First-principles data

compound, symmetry, system, method, remark, surface energy per unit area [J/m2]
potassium nickel chloride K₂NiCl₄, "I4/mmm, tetragonal", "(001) face, film thickness 15.0 Å", MACE-MPA-0 (machine-learned potential), -, 0.02
PbVO₃Cl (001), "Pnma, orthorhombic", film thickness 10.7 Å, PET-MAD-S 1.6 (machine-learned potential), -, 0.26
intermetallic PtZn₃ (100), "I4/mmm, tetragonal", film thickness 5.7 Å, CHGNet 0.3.0 (machine-learned potential), -, 0.47
rubidium strontium bismuth oxide RbSr₂BiO₅, "Immm, orthorhombic", "(100) face, film thickness 4.2 Å", GGA-PBEsol, -, 0.60
Sc₅AsSe₄ (100), "Immm, orthorhombic", film thickness 5.7 Å, PET-OMAD-S (machine-learned potential), -, 1.11
intermetallic WCo₃Al₂ (101), "P4/mmm, tetragonal", film thickness 10.5 Å, r²SCAN, "doubtful: the cells may be in different spin or electronic states, so their differences needn't come from the stated change", 2.84
YNbO4, P2/c, "(010) surface, 10.8 Å film", r²SCAN, doubtful: it includes the strain energy of another functional's geometry, 1.48
NiB, I41/amd, "(110) surface, 6.2 Å film", DFT-LDA, doubtful: it includes the strain energy of another functional's geometry, 1.97
intermetallic In₃Sn (111), "Pm-3m, cubic", film thickness 13.6 Å, r²SCAN, -, 0.39
CaYRh2, P4/mmm, "(110) surface, 7.1 Å film", r²SCAN+D3(BJ)-ATM, -, 1.52
CaCl2, P42/mnm, "(101) surface, 10.4 Å film", HSEsol, doubtful: it includes the strain energy of another functional's geometry, 0.33
intermetallic ScIrCoSn (110), "F-43m, cubic", film thickness 4.4 Å, SevenNet-l3i5 (machine-learned potential), -, 1.15
calcium manganese ruthenium silicide CaMnRuSi₂, "I-4m2, tetragonal", "(100) face, film thickness 6.0 Å", r²SCAN, -, 1.76
Ga₂Al₃As₃Sb₂ (100), "Imm2, orthorhombic", film thickness 4.1 Å, HSE, -, 0.53
InGaPAs (010), "Pmm2, orthorhombic", film thickness 10.2 Å, r²SCAN, -, 0.69
NpAsTe (100), "P4/nmm, tetragonal", film thickness 10.1 Å, DFT-LDA, doubtful: it includes the strain energy of another functional's geometry, 1.20